Calculated properties

We ran r2SCAN+U on MgCrVP2O8F2 (#2) and found that its phonon free energy F_ph(50 K) is 88 meV/atom, its phonon free energy F_ph(100 K) is 87 meV/atom, its phonon free energy F_ph(200 K) is 81 meV/atom, its phonon free energy F_ph(298 K) is 68 meV/atom, its phonon free energy F_ph(600 K) is -3 meV/atom and its phonon free energy F_ph(1000 K) is -148 meV/atom. When Y3Co2Ge4 (C2/m) is calculated with r²SCAN, the phonon free energy F_ph(50 K) is 30 meV/atom, the phonon free energy F_ph(100 K) is 26 meV/atom, the phonon free energy F_ph(200 K) is 8 meV/atom, the phonon free energy F_ph(298 K) is -22 meV/atom, the phonon free energy F_ph(600 K) is -156 meV/atom and the phonon free energy F_ph(1000 K) is -394 meV/atom. When FeNa3O3 (#14) is calculated with r2SCAN+U, the phonon free energy F_ph(50 K) is 53 meV/atom, the phonon free energy F_ph(100 K) is 52 meV/atom, the phonon free energy F_ph(200 K) is 41 meV/atom, the phonon free energy F_ph(298 K) is 21 meV/atom, the phonon free energy F_ph(600 K) is -78 meV/atom and the phonon free energy F_ph(1000 K) is -266 meV/atom. We ran r2SCAN+U on CrRhGeO6 (P42nm) and found that its phonon free energy F_ph(50 K) is 80 meV/atom, its phonon free energy F_ph(100 K) is 79 meV/atom, its phonon free energy F_ph(200 K) is 74 meV/atom, its phonon free energy F_ph(298 K) is 63 meV/atom, its phonon free energy F_ph(600 K) is -5 meV/atom and its phonon free energy F_ph(1000 K) is -148 meV/atom. We ran r²SCAN on PtMn3 (#115) and found that its phonon free energy F_ph(50 K) is 30 meV/atom, its phonon free energy F_ph(100 K) is 27 meV/atom, its phonon free energy F_ph(200 K) is 9 meV/atom, its phonon free energy F_ph(298 K) is -21 meV/atom, its phonon free energy F_ph(600 K) is -154 meV/atom and its phonon free energy F_ph(1000 K) is -389 meV/atom. We ran r²SCAN on LiBaH3 (Pm-3m) and found that its phonon free energy F_ph(50 K) is 103 meV/atom, its phonon free energy F_ph(100 K) is 102 meV/atom, its phonon free energy F_ph(200 K) is 94 meV/atom, its phonon free energy F_ph(298 K) is 82 meV/atom, its phonon free energy F_ph(600 K) is 16 meV/atom and its phonon free energy F_ph(1000 K) is -121 meV/atom. We ran r²SCAN on BiLaO3 (#62) and found that its phonon free energy F_ph(50 K) is 44 meV/atom, its phonon free energy F_ph(100 K) is 41 meV/atom, its phonon free energy F_ph(200 K) is 24 meV/atom, its phonon free energy F_ph(298 K) is -1 meV/atom, its phonon free energy F_ph(600 K) is -120 meV/atom and its phonon free energy F_ph(1000 K) is -335 meV/atom. When PtPdS2 (#47) is calculated with r²SCAN, the phonon free energy F_ph(50 K) is 45 meV/atom, the phonon free energy F_ph(100 K) is 41 meV/atom, the phonon free energy F_ph(200 K) is 26 meV/atom, the phonon free energy F_ph(298 K) is 2 meV/atom, the phonon free energy F_ph(600 K) is -113 meV/atom and the phonon free energy F_ph(1000 K) is -323 meV/atom. When Sn2Na5 (#166) is calculated with r²SCAN, the phonon free energy F_ph(50 K) is 20 meV/atom, the phonon free energy F_ph(100 K) is 13 meV/atom, the phonon free energy F_ph(200 K) is -15 meV/atom, the phonon free energy F_ph(298 K) is -55 meV/atom, the phonon free energy F_ph(600 K) is -220 meV/atom and the phonon free energy F_ph(1000 K) is -500 meV/atom. We ran r2SCAN+U on CeH2CP2O6 (#12) and found that its phonon free energy F_ph(50 K) is 128 meV/atom, its phonon free energy F_ph(100 K) is 127 meV/atom, its phonon free energy F_ph(200 K) is 120 meV/atom, its phonon free energy F_ph(298 K) is 107 meV/atom, its phonon free energy F_ph(600 K) is 42 meV/atom and its phonon free energy F_ph(1000 K) is -92 meV/atom. We ran r²SCAN on Ni4MgCe (#216) and found that its phonon free energy F_ph(50 K) is 32 meV/atom, its phonon free energy F_ph(100 K) is 29 meV/atom, its phonon free energy F_ph(200 K) is 11 meV/atom, its phonon free energy F_ph(298 K) is -17 meV/atom, its phonon free energy F_ph(600 K) is -146 meV/atom and its phonon free energy F_ph(1000 K) is -377 meV/atom. We ran r²SCAN on ScAgP2O7 (#5) and found that its phonon free energy F_ph(50 K) is 88 meV/atom, its phonon free energy F_ph(100 K) is 86 meV/atom, its phonon free energy F_ph(200 K) is 77 meV/atom, its phonon free energy F_ph(298 K) is 61 meV/atom, its phonon free energy F_ph(600 K) is -19 meV/atom and its phonon free energy F_ph(1000 K) is -177 meV/atom. When zinc-blende gallium nitride (#216) is calculated with r²SCAN, the phonon free energy F_ph(50 K) is 78 meV/atom, the phonon free energy F_ph(100 K) is 77 meV/atom, the phonon free energy F_ph(200 K) is 71 meV/atom, the phonon free energy F_ph(298 K) is 57 meV/atom, the phonon free energy F_ph(600 K) is -16 meV/atom and the phonon free energy F_ph(1000 K) is -168 meV/atom. We ran r2SCAN+rVV10 on Al2Sr3As4 (#15) and found that its phonon free energy F_ph(50 K) is 30 meV/atom, its phonon free energy F_ph(100 K) is 26 meV/atom, its phonon free energy F_ph(200 K) is 5 meV/atom, its phonon free energy F_ph(298 K) is -26 meV/atom, its phonon free energy F_ph(600 K) is -165 meV/atom and its phonon free energy F_ph(1000 K) is -408 meV/atom. When Na2HPO3 (sodium phosphite) (#14) is calculated with r²SCAN, the phonon free energy F_ph(50 K) is 100 meV/atom, the phonon free energy F_ph(100 K) is 99 meV/atom, the phonon free energy F_ph(200 K) is 89 meV/atom, the phonon free energy F_ph(298 K) is 72 meV/atom, the phonon free energy F_ph(600 K) is -11 meV/atom and the phonon free energy F_ph(1000 K) is -171 meV/atom. When CuDy2RbSe4 (#63) is calculated with r2SCAN+rVV10, the phonon free energy F_ph(50 K) is 22 meV/atom, the phonon free energy F_ph(100 K) is 16 meV/atom, the phonon free energy F_ph(200 K) is -9 meV/atom, the phonon free energy F_ph(298 K) is -46 meV/atom, the phonon free energy F_ph(600 K) is -204 meV/atom and the phonon free energy F_ph(1000 K) is -473 meV/atom.